Simulation summary

| Formula | Symmetry | Functional | Width of the energy range where the principal components of Re ε differ in sign [eV] | avg. Im ε_inter for λ from 800 to 2500 nm |
|---|---|---|---|---|
| IrPd2Bi4 | C2/m | r²SCAN | 0.00 | 52 |
| Ni6Sn2Si | P-62m | r²SCAN | 0.00 | 31 |
| BaYPdS3 | Cmcm | r²SCAN | 0.50 | 4.9 |
| LaRu2PdGa4 | R-3m | r²SCAN | 0.00 | 31 |
| Zr2Co3Si | P6_3/mmc | r²SCAN | 0.00 | 49 |
| Pd3GaSn2 | Cmcm | r²SCAN | 0.00 | 35 |
| RbCu4Se3 | P4/mmm | r²SCAN | 0.00 | 2.7 |
| Sr2Ag9Zn6 | P6/mmm | r²SCAN | 0.00 | 34 |